Computed values

orthorhombic PbBrI [Pnma], (100)-oriented surface, 8.7 Å thin film by PET-MAD-S 1.6+D3(BJ) (machine-learned potential) => surface energy 0.22 J/m2
SnBiSbTe₄, germanium-for-bismuth substitution in a sheet, 1/4 substitution by HSE06 (remark: doubtful) => work function 5.21 eV